Y₄SeTe₂ (space group R3̄m) | DFT (LDA) | density of states within about 0.2 eV of the Fermi level: 0.938 states/eV per atom
MnCuGa2 (space group P4/mmm) | MS2 | density of states within about 0.2 eV of the Fermi level: 0.335 states/eV per atom | mean Fermi velocity: 5.833 10⁵ m/s | spin polarisation near the Fermi level: 21.27 % | largest spin moment on one atom: 2.505 μB
CuNi₂Ti₃ (space group P3̄m1) | MACE-MPA-0 (machine-learned potential) | bulk modulus: 136 GPa
FeKO₆I (space group P312), at 5 GPa | DFT (r2SCAN) | net magnetic moment: 0.22 μB per atom
KPN₅O₂ (space group P2₁/c) | DFT (PBEsol) | bulk modulus: 12 GPa
CH4N2Se (space group Pnma) | rVV10 | calculated band gap: 2.74 eV
Mn3STe2 (space group P3m1), on the lattice of Zn3STe2 | DFT (PBEsol) | net magnetic moment: 2.34 μB per atom
Os4O5 (space group Cmcm), on the lattice of Fe4O5 | vdW-DF-cx | calculated band gap: 0.00 eV